Calculated properties

Cr2Mn3Al intermetallic (#123) by PET-OMat-S (machine-learned potential) → enthalpy of formation -0.15 eV per atom
mercury cadmium zinc telluride HgCd3Zn4Te8 (#160), strained +3.6% in shear between [0001] and [1-100] by GLLB-SC → me* 0.07 m₀
ordered Sn1.5Si1.5C2 (#44) by HSE06 → theoretical band gap Eg 0.00 eV
chromium tantalum niobium carbide Cr2TaNbC4 (#10) by PBEsol → electronic density of states near the Fermi level (within about 0.4 eV) 0.595 states/eV per atom, spin polarization near EF 35.34 %, largest single-site spin moment (m_max) 1.520 μB
SnMgSSe, freestanding sheet, both in-plane lattice constants changed by +1.5% by WC → hole effective mass (harmonic mean over directions) 1.314 m₀, strain energy per atom 4.631 meV atom⁻¹, avg. in-plane σ2D (tension > 0) 1.333 N/m
NaPtO6I (#149) by TPSSh → theoretical band gap Eg 2.95 eV
potassium indium selenide KInSe2 (#122) by LDA (remark: doubtful: it relaxed to a cell whose proportions differ from the given one's by over 8%) → me* 0.22 m₀
C14H16N2S6 (#2), under 4 GPa by TM (remark: doubtful) → hole effective mass (harmonic mean over directions) 1.302 m₀